Simulation summary

Formula & Space group & Case & Functional & Remark & Result \\
\hline
NiGeTeO6 & P-31c & - & r2SCAN+U & - & shear modulus 82 GPa; Young's modulus 211 GPa \\
CaIn2Se4 & R-3m & - & HSE06+D3 & - & calculated band gap 0.9 eV \\
Cs$_{2}$CuGaP$_{2}$ & #84 & - & DFT (r2SCAN) & - & volume 29 Å³/atom \\
CsLiCu2Se4 & I-42m & - & a learned potential, on a structure that the potential relaxed and DFT didn't & - & volume by a learned potential, on a structure that it relaxed and DFT didn't 25.83 Å³ per atom; formation energy by a learned potential, on a structure that it relaxed and DFT didn't -0.617 eV per atom; energy above rivals by a learned potential, on a structure that it relaxed and DFT didn't 91 meV per atom \\
Cs2La3Th3Ge5Se7 & P1 & - & DFT (PBEsol) & - & shear modulus 16 GPa; Young's modulus 42 GPa \\
Ca$_{4}$Al$_{6}$S$_{13}$ & #217 & - & DFT (r2SCAN) & - & density 1.90 g/cm³; energy above competing phases 116 meV/atom; cohesive energy 4.56 eV/atom \\
Co$_{5}$Ge & #12 & - & DFT (r2SCAN) & - & density 9.13 g/cm³; cohesive energy 4.56 eV/atom; states at Fermi level 0.708 per eV per atom \\
Y$_{2}$CO & #141 & - & DFT (r2SCAN) & - & volume 15 Å³/atom \\
K$_{6}$Ga$_{13}$Ge$_{13}$As$_{8}$ & #216 & - & r2SCAN+rVV10 & - & density 4.78 g/cm³; cohesive energy 3.34 eV/atom; states at Fermi level 0.145 per eV per atom \\
CsNb$_{16}$Si$_{4}$Te$_{16}$ & #83 & - & r2SCAN+rVV10 & - & formation energy -0.7 eV/atom \\
CoHf$_{29}$N$_{40}$ & #12 & - & DFT (r2SCAN) & - & shear modulus 120 GPa; Young's modulus 301 GPa \\
PaPd6Bi & P4/mmm & - & DFT-LDA & - & shear modulus 46 GPa; Young's modulus 126 GPa \\
PtCu$_{2}$ & #10 & - & DFT (r2SCAN) & - & formation energy -0.1 eV/atom \\
Sr$_{5}$NiBi$_{2}$ & #55 & - & r2SCAN+rVV10 & - & magnetic moment 0.0 μB/atom \\
KPd$_{4}$Se$_{2}$Cl$_{4}$ & #111 & - & DFT (r2SCAN) & - & magnetic moment 0.0 μB/atom \\
Bi7AsO12 & Pm & - & DFT (r2SCAN) & - & volume 17 Å³/atom \\
Sc$_{4}$Hf$_{3}$O$_{12}$ & #1 & - & DFT (r2SCAN) & - & calculated band gap 4.8 eV \\
(1 1 0)-oriented CuGaTeSe surface & #9 & - & r2SCAN+rVV10 & - & surface energy 0.6 J/m2 \\
Pd6AuAl & Cmcm & (010) surface & DFT (r2SCAN) & on (010), next to Pd & barrier to splitting adsorbed H2O in r2SCAN 1.17 eV; barrier to splitting gaseous H2O in r2SCAN 0.71 eV; energy of H2O's fragments side by side in r2SCAN -0.03 eV; transition-state energy for splitting H2O in r2SCAN 0.71 eV \\
LiZr$_{2}$N$_{3}$ & #164 & - & DFT (r2SCAN) & - & volume 12 Å³/atom \\
Ag$_{15}$Cd$_{8}$ZnGe$_{7}$BSe$_{32}$ & #1 & - & DFT (PBEsol) & - & magnetic moment 0.0 μB/atom \\
PdPtZnPb & Cmcm & - & DFT (r2SCAN) & - & volume 18 Å³/atom \\
Ni2W(CN)8 & I4/mcm & (101) surface & the study of adsorption in HSE06+D4 (starting from r2SCAN's structures) & - & adsorption energy of H by HSE06+D4 -1.45 eV \\
(2 2 1)-oriented Si$_{15}$C$_{17}$ surface & #111 & - & DFT (r2SCAN) & may be polar & surface energy 3.5 J/m2 \\
Ge$_{2}$SiO$_{6}$ & #136 & - & r2SCAN+rVV10 & - & density 5.69 g/cm³; cohesive energy 5.58 eV/atom \\
Na$_{3}$Li$_{8}$CuAl$_{12}$O$_{24}$ & #1 & - & hybrid DFT (HSE06) & - & calculated least direct gap 3.64 eV; density 2.89 g/cm³; energy above competing phases 22 meV/atom \\
KCr2Te4 & R-3m & - & r2SCAN+rVV10 & - & volume 28 Å³/atom \\
L12 uranium trialuminide & - & - & DFT (r2SCAN) & - & bulk modulus 88 GPa \\
CoNiSi$_{2}$ & #31 & dilute-limit As incorporation & DFT (r2SCAN) & - & heat of solution of As 0.27 eV; heat of solution of As at saturation 0.43 eV; change of volume by one atom of As 3.1 Å³; excess of the heat at saturation over that from the element 0.17 eV \\
Sr$_{4}$PdSe$_{3}$ & #63 & - & r2SCAN+rVV10 & - & formation energy -1.9 eV/atom \\
CsAcTe2 & Fd-3m & - & r2SCAN+rVV10 & - & magnetic moment 0.0 μB/atom \\
Nb18N19 & C2 & - & DFT (r2SCAN) & the magnetic order is undecided & largest atomic moment 0.11 μB; magnetisation 0.02 T; size of the spin polarisation at Fermi level 37 % \\